First-principles data

ordered SrAl0.5Ga0.5SiH in Pm by PBEsol → energy of mixing from SrAlSiH and SrGaSiH in the P3m1 structure 1.976 meV/atom
ordered TiSi0.875Ge0.125 in P2/m, neutral Si vacancy (VSi) (site 2 of 5), 32-atom cell by r2SCAN → density of states within about 0.4 eV of the Fermi level 0.614 states/eV per atom
MoSSe in P-3m1, 2D sheet, 5 layers by PBE+D3(BJ) (remark: doubtful) → ionization energy 4.69 eV
Pb5SeTe4 in R-3m, (11-20) surface, 6.8 Å film by PBEsol → mean distance to the nearest neighbour 3.069 Å, distance between the film's outermost nuclei 4.492 Å, shortest distance between two atoms 2.931 Å
YLuAsBi in R3m, (11-20) surface, 6.3 Å film by PBE → mean distance to the nearest neighbour 2.902 Å, distance between the film's outermost nuclei 4.934 Å, shortest distance between two atoms 2.790 Å
GeSi9Sn2 in Cm by WC (remark: doubtful: the gap is so narrow that the bands may be inverted) → electron effective mass 0.28 electron masses
AuRbS in Cmcm, (100) facet, 16.5 Å film by HSE06 → calculated band gap 2.86 eV
Ga3AlAs4 in Cm, (010) surface, 10.2 Å film by PBE → ionization energy 5.04 eV
ordered CdI0.75Br0.75Cl0.5, 2D sheet by PBE0@PBE (remark: doubtful) → electron affinity 3.09 eV
Na2InAgH4O4 in I-42m by PBE → formation energy -0.93 eV per atom
β-Ge3N4 by GLLB-SC → calculated band gap 3.64 eV
AlIn2N4Y in P3m1, neutral Al vacancy (VAl), under +1.5% of biaxial strain in the (0001) plane (on the ordered crystal's own axes), 32-atom cell by PBE (remark: doubtful: the moment doesn't fit the electron count, so bands are partly filled on this k-mesh) → net spin moment of the cell 2.751 μB, largest spin moment on one atom 0.446 μB